First-principles data

Formula & Theory & Result \\
\hline
P4$_2$/mnm iridium oxide (110) on top of P4$_1$2$_1$2 silica(001) & r²SCAN+rVV10 & smallest cross-interface atomic separation 1.66 Å \\
P6$_3$/mmc Nb$_2$AlC(0001) on top of Fm-3m magnesium oxide (100) & r²SCAN+rVV10 & smallest cross-interface atomic separation 2.56 Å; interfacial dipole shift 2.67 eV \\
P2$_1$/m Ir$_4$Si$_5$(001) on top of P6$_3$mc gallium nitride (10-10) & r²SCAN+rVV10 & smallest cross-interface atomic separation 1.74 Å; interfacial dipole shift -0.0729 eV \\
Im-3m Mo(110) on R3m Ga3PO7(11-20) & r²SCAN+rVV10 & smallest cross-interface atomic separation 2.12 Å \\
P4/mmm titanium aluminide (110) on top of Pm-3m strontium titanate (100) & r²SCAN+rVV10 & smallest cross-interface atomic separation 2.01 Å; interfacial dipole shift 0.182 eV \\
Fm-3m Co2MnSi(110) on F-43m BeTe(110) & r²SCAN+rVV10 & smallest cross-interface atomic separation 2.30 Å; interfacial dipole shift 0.754 eV \\
P63/mcm Ta5N6(0001) on Pnma ScAlO3(110) & r²SCAN+rVV10 & smallest cross-interface atomic separation 1.97 Å; interfacial dipole shift 0.231 eV \\
Fm-3m strontium fluoride (111) on top of P4$_1$2$_1$2 silica(001) & r²SCAN+rVV10 & smallest cross-interface atomic separation 1.62 Å; interfacial dipole shift -2.62 eV \\
Im-3m sodium(100) on top of Pm-3m barium stannate (100) & r²SCAN+rVV10 & smallest cross-interface atomic separation 2.42 Å; interfacial dipole shift -0.953 eV \\
Fm-3m potassium oxide (110) on top of Fd-3m carbon(110), fit 3 & r²SCAN+rVV10 & smallest cross-interface atomic separation 2.95 Å \\
P6$_3$/mmc Ta$_2$GaC(0001) on top of P4$_2$/mnm zinc fluoride (100) & r²SCAN+rVV10 & smallest cross-interface atomic separation 2.13 Å; interfacial dipole shift -0.347 eV \\
F-43m aluminum arsenide (110) on top of P4$_1$2$_1$2 silica(100) & r²SCAN+rVV10 & smallest cross-interface atomic separation 1.73 Å \\
P-6m2 tungsten mononitride (10-10) on top of P4$_2$/mnm germanium dioxide (100) & r²SCAN+rVV10 & smallest cross-interface atomic separation 1.99 Å; interfacial dipole shift -0.725 eV \\
I4/m Ti$_5$Te$_4$(100) on top of Pm-3m barium stannate (110) & r²SCAN+rVV10 & smallest cross-interface atomic separation 1.70 Å; interfacial dipole shift -1.02 eV \\
P-6m2 niobium nitride (10-10) on top of Fm-3m lithium hydride (100) & r²SCAN+rVV10 & smallest cross-interface atomic separation 1.96 Å; interfacial dipole shift 1.24 eV \\
P63/mcm Ti5Si3(10-10) on R3m GeTe(11-20) & r²SCAN+rVV10 & smallest cross-interface atomic separation 2.37 Å; interfacial dipole shift -0.994 eV \\
Pnnm CuSe2(010) on P42/mnm SnO2(101) & r²SCAN+rVV10 & smallest cross-interface atomic separation 1.83 Å; interfacial dipole shift -0.821 eV \\
Fm-3m calcium selenide (100) on top of Fd-3m zinc gallate (100) & r²SCAN+rVV10 & smallest cross-interface atomic separation 2.17 Å \\
P-6m2 niobium nitride (10-12) on top of Fm-3m calcium oxide (100) & r²SCAN+rVV10 & smallest cross-interface atomic separation 1.96 Å; interfacial dipole shift 2.03 eV \\
P-6m2 tantalum nitride (10-10) on top of F-43m zinc selenide (110) & r²SCAN+rVV10 & smallest cross-interface atomic separation 2.15 Å; interfacial dipole shift -0.252 eV \\
Fm-3m aluminum(100) on top of Pnma strontium stannate (010) & r²SCAN+rVV10 & smallest cross-interface atomic separation 1.86 Å; interfacial dipole shift 0.868 eV \\
Fm-3m Cu(100) on P63mc GaN(11-20) & r²SCAN+rVV10 & smallest cross-interface atomic separation 2.02 Å; interfacial dipole shift -0.00147 eV \\
Fm-3m platinum(110) on top of I4/mmm praseodymium oxytelluride (103) & r²SCAN+rVV10 & smallest cross-interface atomic separation 2.07 Å; interfacial dipole shift 1.75 eV \\
Pnma NiGe(101) on R-3m CdCl2(0001) & r²SCAN+rVV10 & smallest cross-interface atomic separation 3.44 Å; interfacial dipole shift 0.147 eV \\
Fm-3m lutetium monosulfide (100) on top of Fm-3m strontium oxide (100) & r²SCAN+rVV10 & smallest cross-interface atomic separation 2.34 Å; interfacial dipole shift 2.69 eV \\
Pm-3m MgAu(110) on top of P-4m2 CdZnTe$_2$(100) [zincblende (110)] & r²SCAN+rVV10 & smallest cross-interface atomic separation 2.76 Å; interfacial dipole shift -0.420 eV \\
R-3c alumina(01-12) on top of I-42d silica(100), fit 2 & r²SCAN+rVV10 & smallest cross-interface atomic separation 1.58 Å \\
Fm-3m cobalt(100) on top of I4$_1$/amd titanium dioxide (112) & r²SCAN+rVV10 & smallest cross-interface atomic separation 1.94 Å; interfacial dipole shift -0.882 eV \\
P6$_3$/mcm pentatitanium trisilicide (0001) on top of Fm-3m cadmium fluoride (111) & r²SCAN+rVV10 & smallest cross-interface atomic separation 1.98 Å; interfacial dipole shift -1.24 eV \\
Pm-3m TiIr3(100) on Fm-3m CdF2(111), fit 3 & r²SCAN+rVV10 & smallest cross-interface atomic separation 2.02 Å; interfacial dipole shift 0.349 eV \\
P63/mmc Ta4AlC3(0001) on R-3c Al2O3(0001), fit 2 & r²SCAN+rVV10 & smallest cross-interface atomic separation 2.58 Å; interfacial dipole shift 1.39 eV \\
P2/c yttrium tantalate (010) on top of Fd-3m carbon(110) & r²SCAN+rVV10 & smallest cross-interface atomic separation 1.44 Å \\